First-principles data

an extra Rh atom in amorphous GeS2, charge -1, mean over cells' lowest sites / r2SCAN (remark: this method missed its lab check; a learned potential made the glass; the guest binds to a flaw of the glass in some cells) / distance from Rh to its nearest atom: 2.33 Å
reaction MoH2Cp2* → MoH2(Cp)* + (Cp)* on Mo(110) precovered with 4.6 NH per nm², periodic surface cell of 1.75 square nanometres / harmonic transition-state theory on RPBE//rev-vdW-DF2 (remark: an adsorbate's ring lies on the surface, and has nearly left its metal; may be too fast, as any rise to the separated fragments isn't counted) / log10 of the forward rate constant in s⁻¹ (200 °C): 9.9 / log10 of the forward rate constant in s⁻¹ (300 °C): 10.4 / log10 of the forward rate constant in s⁻¹ (400 °C): 10.9
rutile SnO₂ in P4₂/mnm, no. 136, Ni atom occupying a Sn lattice site, charge -1, spin 3/2, about D2h symmetry, nucleus: Sn with 6 O at 2.05 to 2.09 Å, 3.67 Å from the atom with the most spin, mean of 4 alike / DD-PBE0 on HSE06 geometries (remark: the ground state is unsure) / net spin on the atom (in its Voronoi cell): 0.001 electrons
polar Pca2₁ phase of HfO₂ with 6.25 cat.% Sc and compensating vacancies on 1.56% of O sites, (001) film, -2% biaxial strain, Hf₃₀Sc₂O₆₃ SQS cell, homogeneous polarization switching with polar and spacer layers interchanged / r2SCAN+rVV10 (remark: not checked against measurements) / switching barrier: 73.1 meV per formula unit / energy of the reversed state relative to the start, with the dopants left in place: 17.3 meV per formula unit / spontaneous polarization (half the charge switched along c): 55.9 μC/cm²
freestanding (100)-oriented cubic fluorite CeO₂ (Fm-3m) film 6 cation layers thick, 29 Å² surface cell, 1 × (one O swapped for 2 Cl) on each of the top and bottom faces / r2SCAN+rVV10 (remark: not checked against measurements) / change from the bulk in the spacing between cation layers 1 and 2 (counted from the surface, mean of both faces): -1.0 % / change from the bulk in the spacing between cation layers 2 and 3 (counted from the surface, mean of both faces): 0.2 % / change from the bulk in the spacing between cation layers 3 and 4 (counted from the surface, mean of both faces): 0.0 %
Be in P63/mmc, in tension along [0001], other stresses relaxed / r2SCAN / distance between the Be-Be neighbours that the load stretches most (at 12.5% tensile strain): 2.389 Å / distance between the Be-Be neighbours that the load stretches most (at 15% tensile strain): 2.425 Å / distance between the Be-Be neighbours that the load stretches most (at 17.5% tensile strain): 2.460 Å / distance between the Be-Be neighbours that the load stretches most (at 20% tensile strain): 2.496 Å / distance between the Be-Be neighbours that the load stretches most (at 22.5% tensile strain): 2.533 Å / distance between the Be-Be neighbours that the load stretches most (at 25% tensile strain): 2.570 Å
a-In-Zn-O (cation ratio In:Zn = 1:3), In atom (bonded to 6 O; 3.34 Å from the defect) at an O vacancy with one H 2.1 Å away (charge -1; as H on metal; the missing O was bonded to 2 In and 2 Zn; the metals nearest to the vacant site are Zn at 1.7 Å, In at 2.0 Å, Zn at 2.3 Å, In at 2.6 Å and Zn at 2.6 Å) / HSE06 on r2SCAN geometries (remark: such values missed their lab check, which had only other elements; a learned potential made the glass; it may ionize in a larger cell; metals trap two of the electrons, and in HSE06 such forms are almost never as stable as charge +1) / quadrupole coupling C_Q of ¹¹⁵In: 139 MHz
O vacancy near the (11̄00)-oriented 4H-SiC/SiO₂ interface, 3.1 Å into the amorphous SiO2 from interface 1, at a site bonded to 2 Si, Fermi level at the VBM of 4H-SiC, against O2 molecules / HISS (remark: one site in one model; not checked against measurements) / formation energy (charge 0): 6.15 eV
Br-terminated Si(100)-(2×1) (one Br per dimer atom), one impact of a neutral 75 eV Ar atom, incident along the surface normal, aim point 0.1 Å from the topmost Si, trajectory 0.77 Å from Br (2.1 Å above the top) and 0.10 Å from a top Si, T = 0 K, depth measured down from the topmost host atom (negative above) / r2SCAN molecular dynamics (remark: one trajectory, not a mean) / distance from the projectile to its nearest atom (at 19.6 fs): 1.50 Å / distance from the projectile to its nearest atom (at 24.7 fs): 2.27 Å / distance from the projectile to its nearest atom (at 66.2 fs): 2.15 Å / distance from the projectile to its nearest atom (at 154 fs): 3.04 Å / distance from the projectile to its nearest atom (at 212.4 fs): 2.70 Å / distance from the projectile to its nearest atom (at 293.4 fs): 4.25 Å
In-Ga-Zn oxide (amorphous, 2:3:1 metal atomic ratio), O atom (bonded to 1 In, 2 Ga and 1 Zn; 2.55 Å from the defect) at an O vacancy (charge 0; the missing O was bonded to 1 In and 2 Ga; nearest metals Ga at 1.5 Å, In at 1.9 Å, Ga at 2.4 Å, Ga at 3.3 Å and Ga at 3.7 Å) / r2SCAN (remark: such values missed their lab check; a learned potential made the glass) / quadrupole coupling C_Q of ¹⁷O: -2.04 MHz / field-gradient asymmetry η: 0.51
cubic Y₂O₃ in Ia3̄, no. 206, Zr–Al complex (Zr_Y–Al_Y), q = +2, point group C1 / RPBE at r2SCAN's lattice / mean distance from Al to 4 O neighbours (for the defect's Al): 1.866 Å
CuAl₂ in I4/mcm, no. 140, pair of Mn atoms, each substituting for Cu,, structure: θ phase, supercell size: 96 sites / RPBE on rescaled r2SCAN geometries (remark: not checked against measurements; the functionals find different magnetic states; only an order of magnitude, with no vibrational entropy) / log10 of the equilibrium pairing constant (the pairs' concentration over the product of the lone atoms', all per host atom, in dilute solution at 100 °C): 3.7 / log10 of the equilibrium pairing constant (the pairs' concentration over the product of the lone atoms', all per host atom, in dilute solution at 400 °C): 2.3
hydroxylated hexagonal La₂O₃(0001) (10.0 OH/nm²), O atom (in C7H12NOZr; bonded to H and Zr; accepting 2 H bonds from O) of the adsorbed product of the step O-Zr(C5H5)(NMe2)2* + H2O → O-Zr(C5H5)(NMe2)(OH)* + HNMe2 (earlier: ZrCp(NMe2)3 binds at O-H and loses NMe2 as HNMe2), adsorbed at an areal density of 0.83/nm² / r2SCAN on r2SCAN+rVV10 geometries (remark: one of several forms of this termination; the surface is metastable, as it has a lower form; the product may have lower forms) / Bader charge of O (ground state): -1.29 e
(101) face of α-cristobalite (SiO₂) bearing 4.9 single silanols (≡Si–OH) per square nanometre, reaction Y-O-H* + SiH3(NiPr2) → Y-O-SiH3* + HNiPr2 (next cycle's ligand exchange; following O-H* + YCp3 → O-Y(C5H5)2* + CpH and then O-Y(C5H5)2* + H2O → O-Y(C5H5)(OH)* + CpH and then O-Y(C5H5)(OH)* + H2O → O-Y(OH)2* + CpH; the grafted Y is bonded to three O and one OH of the surface), computational cell spanning 1.63 nm^2 / r2SCAN+rVV10 (remark: not checked against measurements; a surface group had already gained or lost an atom, unlike in the equation; the reference surface relaxed to a lower form; the starting fragment isn't quite the equation's) / adsorption energy before reaction (negative if bound): -0.92 eV / reaction energy (from the separated reactants to the separated products): -0.95 eV / reaction energy (from the separated reactants to the adsorbed products, before desorption): -1.43 eV / desorption energy of the gaseous product: 0.47 eV
m-HfO₂, Si–Lu complex (Si_Hf–Lu_Hf), charge 0, spin 1/2, about C1 symmetry, nucleus: Hf with 7 O at 2.02 to 2.32 Å, 2.11 Å from the atom with the most spin / DD-PBE0 on HSE06 geometries (remark: a lower, rearranged state exists) / net spin on the atom (in its Voronoi cell): -0.001 electrons
monoclinic ZrO2 in P21/c, Si on Zr's site next to Ti on Zr's site, charge +1, spin 1/2, about C1 symmetry, nucleus: Zr with 7 O at 2.02 to 2.46 Å, 2.12 Å from the atom with the most spin / r2SCAN on HSE06 geometries (remark: a lower, rearranged state exists; the isotropic part lacks core polarization; in a test radical the isotropic part was over 25% off the all-electron value) / axial ⁹¹Zr hyperfine coupling b (A∥ = a + 2b): 0.68 MHz
diamond (C), N–Mg complex (N_C–Mg_C), q = 0, point group Cs, approximately C_3v / RPBE at r2SCAN's lattice / mean distance from N to 3 C neighbours (for the defect's N): 1.483 Å
a-Ga-Zn-O (cation ratio Ga:Zn = 5:1), O atom (of a hydroxyl; neighbours Ga at 1.91 Å (which has 4 O), Ga at 1.94 Å (5 O); H at 0.970 Å; 0.97 Å from the defect) at interstitial H (charge +1; as a hydroxyl; nearest metals Ga at 2.4 Å, Ga at 2.5 Å, Ga at 2.9 Å, Ga at 3.0 Å and Ga at 3.0 Å), broadened by 1 eV, energy scale aligned to the experimental peak of ZnO / LAK with a full core hole on r2SCAN geometries (remark: such values missed their lab check; a learned potential made the glass) / onset of the O K-edge absorption (where the cross-section reaches 0.25 Mb): 534.25 eV / centroid of the O K-edge absorption (over 528 to 548 eV): 539.83 eV / peak energy of the O K-edge absorption (1st of 2 peaks): 536.2 eV / peak energy of the O K-edge absorption (2nd of 2 peaks): 544.1 eV
the reaction RuCl2(CO)3* → RuCl(CO)3* + Cl* on Ru(0001) precovered with 13.8 Al per nm², 1.02 nm² cell / harmonic transition-state theory on rev-vdW-DF2 (remark: this method missed its lab check on clean surfaces' barriers; an adsorbed state may be short-lived; it may split as it lands; may be too fast, as any rise to the separated fragments isn't counted) / log10 of the forward rate constant in s⁻¹ (200 °C): 11.7 / log10 of the forward rate constant in s⁻¹ (300 °C): 11.8 / log10 of the forward rate constant in s⁻¹ (400 °C): 12.0
h-BN in P63/mmc, Mg on B's site, at the measured lattice, charge 0, spin 1/2, about C1 symmetry, nucleus: B with 3 N at 1.39 to 1.47 Å, 3.02 Å from the atom with the most spin / r2SCAN on HSE06 geometries (remark: in a test radical the isotropic part was over 25% off the all-electron value) / isotropic ¹¹B hyperfine coupling a: -8.04 MHz / axial ¹¹B hyperfine coupling b (A∥ = a + 2b): 1.25 MHz
solid Mn(C10H27Si3)(C9H21Si2) (C10H27Si3 has SMILES C[Si](C)(C)[C-]([Si](C)(C)C)[Si](C)(C)C, C9H21Si2 has SMILES C[Si](C)(C)C=C[CH-][Si](C)(C)C), molecular solid crystallizing in P1̄, primitive cell containing 2 formula units / PBE0-D4//rev-vdW-DF2 (remark: the same calculation in rev-vdW-DF2 missed its lab check on differences between like compounds; melting and decomposition are ignored; this method overstates metal-organics' vapor pressures, on average over tenfold) / log10 of the vapor pressure in Pa (25 °C): -2.3 / log10 of the vapor pressure in Pa (125 °C): 2.9 / log10 of the vapor pressure in Pa (175 °C): 4.5 / log10 of the vapor pressure in Pa (225 °C): 5.9 / sublimation temperature at a vapor pressure of 1 Torr: 380 K
one Cu adatom at the A step of Au(111), the step with a square microfacet / transition-state theory on RPBE with r2SCAN+rVV10's prefactor (remark: the same calculation in r2SCAN+rVV10 missed its lab check on barriers; only a scale, as the barrier is under 3 kT) / rate per path of hopping on the terrace (250 °C): 2.2e+11 s⁻¹ / rate per path of hopping on the terrace (400 °C): 3.7e+11 s⁻¹
4H-SiC in P63mc, As on Si's site next to Cl on C's site, 4H polytype, charge +1, spin 1/2, on the hexagonal site of C and the hexagonal site of Si, about Cs symmetry, nucleus: C with 4 Si at 1.83 to 1.90 Å, 1.83 Å from the atom with the most spin / DD-PBE0 on HSE06 geometries / isotropic ¹³C hyperfine coupling a: 27.5 MHz / axial ¹³C hyperfine coupling b (A∥ = a + 2b): 1.31 MHz / net spin on the atom (in its Voronoi cell): 0.027 electrons
reaction of [Hf(OH)₄(H₂O)₂] with C₈H₆O₄ in water to give [Hf(C₈H₄O₄)(OH)₂(H₂O)₃] and H₂O, ligand, in any protonation state: phthalate / PBE0-D3(BJ)/SMD//B3LYP-D4 with 12 explicit outer waters (remark: not checked against measurements, and ωB97M-V/SMD's mean absolute error on binding constants is 2.5 log units) / log10 of the equilibrium constant at 25 °C: 4.8